DFT results

Task: estimate the DFT (r2SCAN) result for TiAl2Ge (Pmma).
Answer: crystal density 4.56 g/cm3, E_coh 4.20 eV atom⁻¹ and density of states at the Fermi level 0.442 per eV per atom

Q: What does DFT (r2SCAN) give for rhombohedral Nb₂PSe₂ (R3m)?
A: The crystal density is 6.19 g/cm3, the E_hull (compound itself excluded from the hull) is 22 meV/atom, the E_coh is 5.29 eV atom⁻¹ and the density of states at the Fermi level is 0.68 per eV per atom.

Task: estimate the r2SCAN+rVV10 result for hexagonal Cs₂PbC₁₄Bi₆ (P6/m).
Answer: crystal density 6.02 g/cm3, E_coh 5.61 eV atom⁻¹ and density of states at the Fermi level 0.31 per eV per atom

Task: estimate the r2SCAN+rVV10 result for tetragonal ZrNbSe (P4/nmm).
Answer: crystal density 7.23 g/cm3, E_coh 6.11 eV atom⁻¹ and density of states at the Fermi level 0.535 per eV per atom

Task: estimate the r2SCAN+U result for Tm2Ni2O7 (Fd-3m).
Answer: crystal density 8.25 g/cm3 and E_hull (compound itself excluded from the hull) 44 meV/atom

Q: What does r2SCAN+rVV10 give for monoclinic Sr₂Cd₂As₃ (C2/m)?
A: The crystal density is 5.69 g/cm3, the E_hull (compound itself excluded from the hull) is 2 meV/atom and the E_coh is 3.18 eV atom⁻¹.

Q: What does DFT (r2SCAN) give for trigonal Ca₅V₄O₁₅ (P321)?
A: The crystal density is 4.06 g/cm3, the E_hull (compound itself excluded from the hull) is 107 meV/atom and the E_coh is 5.93 eV atom⁻¹.

Task: estimate the r2SCAN+rVV10 result for tetragonal RbNaNi₂Rh₂AlSi₃ (P4mm).
Answer: crystal density 4.98 g/cm3, E_coh 4.61 eV atom⁻¹ and density of states at the Fermi level 0.452 per eV per atom